Within DFT (PBEsol), ordered Al0.25In0.75 (P63/mmc, hexagonal) is found to have a formation energy per atom of 0.1 eV/atom.

AlCTiW (P-3m1, trigonal) was studied in HSE06 hybrid DFT, where its formation energy per atom equals -0.5 eV/atom.

AgGeO4Sc (I-4, tetragonal) was studied in MACE-MPA-0 (machine-learned potential), where its formation energy per atom equals -2.1 eV/atom.

Within PET-OMat-S (machine-learned potential), Au2BeS4Si (I-4, tetragonal) is found to have a formation energy per atom of -0.4 eV/atom.

ordered BaPdTe0.5Se0.5 (C2/m, monoclinic) was studied in r2SCAN meta-GGA, where its formation energy per atom equals -1.4 eV/atom.

HfTi3Ga2N2 (P3m1) was studied in optPBE-vdW (remark: doubtful: it includes the strain energy of another functional's geometry), where its formation energy per atom equals -1.2 eV/atom.

Within HSE06 hybrid DFT, BCaPd3 (P4mm, tetragonal) is found to have a formation energy per atom of -0.7 eV/atom.

CaCdI6Sr (P312, trigonal) was studied in r2SCAN+D3(BJ), where its formation energy per atom equals -1.7 eV/atom.

Within DFT (PBEsol), LiRbTe (P-6m2, hexagonal) is found to have a formation energy per atom of -1.0 eV/atom.

Within RPA@r2SCAN, Ag3O4P (I-42m, tetragonal) is found to have a formation energy per atom of -1.2 eV/atom. Experiment gives Ag3O4P (P-43n) a formation enthalpy of -988.31 kJ/mol.

Within DFT-LDA, Hf2N2TiV (Pm, monoclinic) (remark: doubtful: it includes the strain energy of another functional's geometry) is found to have a formation energy per atom of -1.4 eV/atom.

Be3ZnSe4 (P-43m) was studied in AM05, where its formation energy per atom equals -0.7 eV/atom.

Within r2SCAN+SOC, ordered Ga0.5In0.5As0.5P0.25Sb0.25 (P2, monoclinic) is found to have a formation energy per atom of -0.3 eV/atom.

Within RPA@r2SCAN, AgBGeO4 (I-4, tetragonal) is found to have a formation energy per atom of -1.7 eV/atom.

Within OFR2, HfO8Pb6 (Fm-3m, cubic) is found to have a formation energy per atom of -1.5 eV/atom.

Ti3Zn (I4/mmm) was studied in WC, where its formation energy per atom equals -0.1 eV/atom.